DFT results

formula & case & theory & remark & result \\
\hline
RhF_ad → Rh_ad + F_ad on RhAl (110) (Al/Rh termination) & - & r2SCAN+rVV10//rev-vdW-DF2 & the same calculation in rev-vdW-DF2 missed its lab check & activation energy from the adsorbed reactant 0.35 eV \\
the reaction Ta(CH3C(CH2)CH3)I4* → TaI4* + CH3C(CH2)CH3* on Al-terminated Al3Ta(110) & - & optB88-vdW//rev-vdW-DF2 & the same calculation in rev-vdW-DF2 missed its lab check; close to its periodic image, so may depend on the cell's size & activation energy from the adsorbed reactant 0.18 eV \\
decomposition of surface-bound CH$_2$C(O)O to surface-bound CHC(O)O and hydrogen adatom on Mo(110) & - & r2SCAN+rVV10//rev-vdW-DF2 & the same calculation in rev-vdW-DF2 missed its lab check & activation energy from the adsorbed reactant 1.20 eV \\
elementary step AlCl$_2$* + * → AlCl* + Cl* on θ-CuAl$_2$(001) with Al termination & - & r2SCAN+rVV10//rev-vdW-DF2 & the same calculation in rev-vdW-DF2 missed its lab check & activation energy from the adsorbed reactant 0.57 eV \\
decomposition of surface-bound CCHCHCHO to surface-bound CCHCHCO and hydrogen adatom on Ru(10$\bar{1}$1) & - & r2SCAN+rVV10//rev-vdW-DF2 & the same calculation in rev-vdW-DF2 missed its lab check & activation energy from the adsorbed reactant 0.25 eV \\
Al(CH$_3$CH(CH$_2$)CH$_3$)Br* → Al(CH$_3$CH(CH$_2$)CH$_3$)* + Br* on the Al-terminated γ-TiAl(110) surface & - & r2SCAN+rVV10//rev-vdW-DF2 & the same calculation in rev-vdW-DF2 missed its lab check; the slab's lower magnetic state isn't used & activation energy from the adsorbed reactant 0.12 eV \\
AlHI$_2$* → AlHI* + I* on the Al-terminated Al$_3$Ti(110) surface & - & rev-vdW-DF2 & this method missed its lab check; the top lies below the separated reactants or products & activation energy from the adsorbed reactant 0.25 eV; apparent activation energy relative to the gas-phase reactant -2.08 eV \\
CH* -> C* + H* on Si-terminated NbSi$_2$(10$\bar{1}$2) & - & r2SCAN+rVV10//rev-vdW-DF2 & the same calculation in rev-vdW-DF2 missed its lab check & activation energy from the adsorbed reactant 1.69 eV \\
SiCl$_3$* → SiCl$_2$* + Cl* on the Mo/Si-terminated (110) surface of tetragonal MoSi$_2$ & - & r2SCAN+rVV10//rev-vdW-DF2 & the same calculation in rev-vdW-DF2 missed its lab check & activation energy from the adsorbed reactant 0.00 eV \\
C–H bond cleavage in adsorbed cyclopentadiene to give adsorbed Cp and H on Al/Sc-terminated Al$_3$Sc(111) & - & optB88-vdW//rev-vdW-DF2 & the same calculation in rev-vdW-DF2 missed its lab check & activation energy from the adsorbed reactant 0.38 eV; apparent activation energy relative to the gas-phase reactant -0.82 eV \\
elementary step *SiCl$_2$OCH(CH$_2$N(CH$_3$)$_2$)(CH$_3$) → *SiClOCH(CH$_2$N(CH$_3$)$_2$)(CH$_3$) + *Cl over NiSi$_2$(111) (Si-terminated) & - & r2SCAN+rVV10//rev-vdW-DF2 & the same calculation in rev-vdW-DF2 missed its lab check & activation energy from the adsorbed reactant 1.08 eV \\
elementary step acacH* → acac* + H* on the (111) surface of rhodium & Hacac: acetylacetone (enol), acac: acetylacetonate & RPBE//rev-vdW-DF2 & the reactant is unbound in this method, so this means little & activation energy from the adsorbed reactant 0.84 eV \\
decomposition of surface-bound IrO(CH$_2$CHCHCH$_2$) to surface-bound Ir(CH$_2$CHCHCH$_2$) and oxygen adatom on Ir(111) & - & rev-vdW-DF2 & this method missed its lab check & activation energy from the adsorbed reactant 0.48 eV \\
decomposition of surface-bound SiCl$_2$N(CH$_3$)$_2$ to N(CH$_3$)$_2$* and SiCl$_2$* on Ru/Si-terminated CsCl-type RuSi (110) & - & optB88-vdW//rev-vdW-DF2 & the same calculation in rev-vdW-DF2 missed its lab check & activation energy from the adsorbed reactant 0.88 eV \\
elementary step CH$_3$N(CH$_3$)CHC(CH$_2$)O* → CH$_3$N(CH$_2$)CHC(CH$_2$)O* + H* on the Ni-terminated (100) surface of δ-Ni$_2$Si (axes b < a < c) & - & r2SCAN+rVV10//rev-vdW-DF2 & the same calculation in rev-vdW-DF2 missed its lab check & activation energy from the adsorbed reactant 0.99 eV \\
surface reaction Cu(acac)2(ads) → Cu(acac)(ads) + acac(ads) on Cu(111) & acac: acetylacetonate & RPBE//rev-vdW-DF2 & the reactant is unbound in this method, so this means little; the top lies below the separated reactants or products & activation energy from the adsorbed reactant -0.19 eV \\
reaction Ni(EtCp)* → Ni(cyclo[C(CHCH3)CHCHCHCH])* + H* on Al/Ni-terminated NiAl(110) & - & optB88-vdW//rev-vdW-DF2 & the same calculation in rev-vdW-DF2 missed its lab check & activation energy from the adsorbed reactant 1.06 eV \\
reaction Ti(CH3CH(CH3)O)2(NH)* → Ti(CH3CH(CH3)O)(NH)* + CH3CH(CH3)O* on N/Ti-terminated TiN(100) & - & rev-vdW-DF2 & this method missed its lab check & activation energy from the adsorbed reactant 1.70 eV \\
decomposition of surface-bound SiCl$_2$(CH$_3$)$_2$ to surface-bound SiCl(CH$_3$)$_2$ and chlorine adatom on W(110) & - & optB88-vdW//rev-vdW-DF2 & the same calculation in rev-vdW-DF2 missed its lab check & activation energy from the adsorbed reactant 0.48 eV; apparent activation energy relative to the gas-phase reactant -0.26 eV \\
dissociation of adsorbed SiFI into adsorbed SiI and F on Ni/Si-terminated NiSi(010) (b < a < c setting) & - & r2SCAN+rVV10//rev-vdW-DF2 & the same calculation in rev-vdW-DF2 missed its lab check; a much lower path may exist & activation energy from the adsorbed reactant 1.27 eV \\
CH$_2$CCH* → CHCCH* + H* on Co/Si-terminated CoSi$_2$(110) & - & RPBE//rev-vdW-DF2 & - & activation energy from the adsorbed reactant 1.21 eV \\
CH$_3$C(CH$_3$)NH* → CH$_3$C(CH$_3$)N* + H* on the Si-terminated Mo$_3$Si(110) surface & - & rev-vdW-DF2 & this method missed its lab check & activation energy from the adsorbed reactant 1.15 eV; apparent activation energy relative to the gas-phase reactant -0.24 eV \\
decomposition of surface-bound CH$_3$N to surface-bound CH$_2$N and hydrogen adatom on Co(0001) & - & r2SCAN+rVV10//rev-vdW-DF2 & the same calculation in rev-vdW-DF2 missed its lab check & activation energy from the adsorbed reactant 0.63 eV \\
the reaction SiH2SiH2* → 2 SiH2* on Si-terminated TaSi2(10-12) & - & rev-vdW-DF2 & this method missed its lab check; an adsorbate has partly split & activation energy from the adsorbed reactant 0.24 eV \\